{"formula": "GaSi3O3N3", "sg": "P-6m2, No. 187", "xc": "r²SCAN", "formation enthalpy [eV per atom]": -1.71}
{"formula": "Pt4Re3", "sg": "P6_3/m, No. 176", "xc": "r²SCAN", "bulk modulus B_0 [GPa]": 310}
{"formula": "lanthanum strontium aluminate (SrLaAlO4)", "sg": "C2/m, No. 12", "xc": "HSE", "calculated smallest direct gap [eV]": 5.01, "calculated electronic band gap E_g with SOC included [eV]": 4.73}
{"formula": "Na9Li3BiNb3O16", "sg": "R3m", "case": "(11-20) surface", "xc": "r²SCAN", "surface energy [J/m²]": 0.80}
{"formula": "CoFeSi (101) surface", "sg": "Pnma, No. 62", "xc": "r²SCAN", "surface energy [J/m²]": 1.84}
{"formula": "Bi4GaIn3 (210) surface", "sg": "P-43m, No. 215", "xc": "RPBE", "surface energy [J/m²]": 0.17}
{"formula": "Sc2Zr2GeSi2Se", "sg": "Cmcm", "xc": "r²SCAN", "formation enthalpy [eV per atom]": -1.16}
{"formula": "ReFeO5 (130) surface", "sg": "C2/c, No. 15", "xc": "r2SCAN+U+rVV10", "surface energy [J/m²]": 0.32}
{"formula": "H4Si2C2OF2", "sg": "Imm2", "xc": "r2SCAN+rVV10", "ρ [g/cm³]": 1.95, "energy above the lowest-energy combination of other phases [meV/atom]": 18, "cohesive energy E_c [eV per atom]": 4.90}
{"formula": "CsNdTe2", "sg": "R-3m", "xc": "r²SCAN", "formation enthalpy [eV per atom]": -1.69}
{"formula": "Nb12O29", "sg": "C2/m", "xc": "r²SCAN", "ρ [g/cm³]": 4.55, "energy above the lowest-energy combination of other phases [meV/atom]": -7, "cohesive energy E_c [eV per atom]": 6.77, "D(E_F) [per eV per atom]": 0.16}
{"formula": "Sr10As2Se7", "sg": "C2/m, No. 12", "xc": "r²SCAN", "formation enthalpy [eV per atom]": -2.08}
{"formula": "CoCaSi2 (150) surface", "sg": "Cmcm, No. 63", "case": "spin-unpolarized", "xc": "r²SCAN", "surface energy [J/m²]": 1.10}
{"formula": "rhombohedral perovskite CuLaO3", "xc": "HSE", "maximum local moment m_max [μB]": 0.99, "net magnetization [T]": 0.00}
{"formula": "Rb3BO4", "sg": "P2_1/c, No. 14", "xc": "HSE", "calculated smallest direct gap [eV]": 4.41, "calculated electronic band gap E_g with SOC included [eV]": 4.37, "ρ [g/cm³]": 3.55, "energy above the lowest-energy combination of other phases [meV/atom]": 60}
{"formula": "Sc4C2SbF2", "sg": "P63/mmc", "xc": "r²SCAN", "average volume per atom [Å^3/atom]": 14.7}